* MnFe₄Ge₃ [Im-3m, #229]: rVV10 elastic constant C44 116.9 GPa, highest zone-centre vibration of the computed cell 300.5 cm⁻¹, largest spin moment on one atom 2.638 μB, magnetocrystalline anisotropy (positive for an easy axis) 0.000 meV/atom, magnetocrystalline anisotropy per volume (positive for an easy axis) 0.000 MJ/m³, orbital moment of the most magnetic element 0.024 μB
* Na₂CN₂(0 1 0) slab [C2/m, #12], 4.9 Å thick: DFT (r2SCAN) surface energy 0.35 J/m2
* In2GaAl3As6 [P1], Tl substituting for Al (site 2 of 3), 1 in 12: DFT (r2SCAN) theoretical widest gap near the Fermi level 1.017 eV, theoretical gap between filled and empty levels 1.017 eV
* Ca₄MgSe₅ [R-3m, #166], neutral selenium vacancy defect (site 2 of 3), 40-atom supercell: DD-RSH-CAM+SOC theoretical widest gap near the Fermi level 1.674 eV, theoretical gap between filled and empty levels 1.421 eV
* TiHf₂NbO₈ [Cmmm, #65], neutral oxygen vacancy defect (next to 2 Hf and 1 Nb), 24-atom supercell, referenced to the pure elements: r²SCAN+D3(BJ) (remark: doubtful: it includes the strain energy of another functional's geometry) formation energy 7.21 eV
* Fe₅Co₂ [R-3m, #166]: DFT (PBEsol) magnetic moment 2.30 μB/atom
* Ba₂NiGe(11-20) slab [R3m, #160], 4.3 Å thick: mTASK density of states within about 0.2 eV of the Fermi level 0.896 states/eV per atom
* 1T-NbS₂, gold substitutional on niobium, substitution level 1/9: rVV10 density of states within about 0.4 eV of the Fermi level 0.540 states/eV per atom
* In5GaS8 [I-4], neutral Ga interstitial, 28-atom cell: rev-vdW-DF2 density of states within about 0.4 eV of the Fermi level 0.170 states/eV per atom
* ordered Mg₀.₄Cd₀.₆S₀.₂Te₀.₈(0 1 0) slab [Cm, #8], 4.5 Å thick: hybrid DFT (HSE06) theoretical band gap 3.19 eV
* PdSeS [P3m1], sheet, 2 layers: r²SCAN+D3(BJ) density of states within about 0.2 eV of the Fermi level 0.298 states/eV per atom
* Sc₃Cu₂Ga₉ [C2/m, #12], hafnium substitutional on scandium (next to 2 Cu and 10 Ga), substitution level 1/6: DFT (PBEsol) density of states within about 0.4 eV of the Fermi level 0.320 states/eV per atom